First-principles data

the second transition state of water attack on the SiCN model cluster Si(NH$_2$)$_3$-NHSi(CH$_3$)$_3$ in aqueous solution (Si–N cleavage pathway) (3 further explicit waters, in pure water, associative path; at this point: H transfer) was studied in B3LYP-D4/C-PCM, where its Si-N distance (bond to the leaving group) equals 1.833 Å and its magnitude of the imaginary frequency equals 789 cm-1. Within RPBE on rescaled r²SCAN geometries, a freestanding 1.24 nm thick membrane with (100) surface orientation, made of cubic CoSi$_2$ in Fm$\bar{3}$m (9 atomic planes, Si termination on each side, ordered F adsorption on the top surface at 7.1 atoms nm⁻²) (remark: not checked against measurements) is found to have an adsorption energy per F atom (against ½ F2, negative if bound, without zero-point energy) of -3.98 eV. Within LDA, Ruddlesden-Popper Sr3Ti2O7 with 2 Ca for Sr in 2 formula units (lowest arrangement found, stress-free, space group Cc, the ideal Ruddlesden-Popper cell's axes a ≤ b) (remark: not checked against measurements) is found to have a lattice constant a of 3.843 Å, a lattice constant b of 3.843 Å, a lattice constant c of 19.609 Å, a volume per formula unit of 144.79 Å³, a mean bond angle at the anions that join octahedra of 168.1 degrees and a largest deviation of a cell angle from 90° of 0.5 degrees. A C atom (bonded to 3 H and N) of intact adsorbed HNEtMe on OH-terminated amorphous Al$_2$O$_3$ (7.2 OH nm⁻²) (adsorbate coverage of 0.90 per nm²) was studied in r²SCAN ΔSCF on r²SCAN+rVV10 geometries (remark: one small patch, and a learned potential made the glass; the surface is metastable, as it has a lower form), where its core-level C 1s binding energy (from the vacuum level of the adsorbate-free surface, calibrated to one measured line) equals 291.36 eV. Within ωB97M-V//ωB97X-D3(BJ), gaseous RhCp(SMe2) (name: (cyclopentadienyl)(dimethyl sulfide)rhodium) (remark: a ground state's spin is unsure) is found to have an electronic energy of the singlet relative to the triplet of 0.09 eV. Within PBE0-D3(BJ)//ωB97X-D3(BJ), gaseous Ru(allyl)Br(CO)2 (name: (allyl)bromodicarbonylruthenium) (remark: not checked against measurements) is found to have a vertical ionization energy of 8.30 eV, an adiabatic ionization energy of 8.05 eV, a vertical electron affinity of 1.44 eV, an adiabatic electron affinity of 2.02 eV and an anion vertical detachment energy of 2.53 eV. Ir(C2H4)2Cp adsorbed on Si-terminated IrSi(011) (axes b < a < c) was studied in r²SCAN+rVV10//rev-vdW-DF2 (remark: the same calculation in rev-vdW-DF2 missed its lab check on binding energies; an adsorbed state has a lower form, perhaps behind a barrier), where its harmonic free energy of adsorption at 10 Pa (200 °C) equals 0.06 eV, its harmonic free energy of adsorption at 10 Pa (300 °C) equals 0.35 eV and its harmonic free energy of adsorption at 10 Pa (400 °C) equals 0.64 eV. a freestanding ZrO$_2$ membrane with (101) faces and 8 cation layers, derived from the polar oIII polymorph (Pca2_1) (bulk P along [001], NH-substituted surfaces (1 O replaced per 37 Å² on each)) was studied in r²SCAN+rVV10 (remark: not checked against measurements; it may have no barrier to the lower form; only metastable), where its change from the bulk in the spacing between cation layers 7 and 8 (counted from the polarization's positive face) equals -10.6 %. gaseous SnF2Cl2 (name: dichlorodifluorotin) was studied in B2GP-PLYP-D3(BJ)//ωB97X-D3(BJ) (remark: not checked against measurements), where its vertical ionization energy equals 12.63 eV, its adiabatic ionization energy equals 11.95 eV, its vertical electron affinity equals 1.36 eV, its adiabatic electron affinity equals 2.56 eV and its anion vertical detachment energy equals 3.86 eV. MgCp2 adsorbed on bare monoclinic HfO2(-111) (coverage 0.76 per nm², intact) was studied in r²SCAN+rVV10 (remark: partly dissociated, with a bond stretched by over 18%), where its deformation energy of the surface equals 1.45 eV, its deformation energy of the adsorbate equals 3.08 eV, its interaction energy of the deformed adsorbate and surface equals -6.74 eV and its nonlocal dispersion term of the adsorption energy equals -0.80 eV. gaseous BHEt2 (name: diethylborane) was studied in ωB97M-V without VV10//ωB97X-D3(BJ), where its dipole moment equals 0.52 D. wurtzite Al0.75Sc0.25N with Lu on 12.5% of the cation sites (stress-free, one quasi-random Al30Sc12Lu6N48 cell) was studied in LDA (remark: the same calculation in HSE06 missed its lab check), where its calculated band gap (counting any defect levels) equals 3.09 eV.